Calculated properties

| Compound | Space group | Method | Pressure coefficient of the band gap dE_g/dP [meV/GPa] | Calculated dE_g/d ln V [eV] | Calculated a_V (lowest direct gap) [eV] | Bulk modulus [GPa] |
|---|---|---|---|---|---|---|
| tetragonal Cs3Ge2Br7 | No. 139 | r2SCAN+rVV10 | -146 | 3.21 | 3.21 | 22.0 |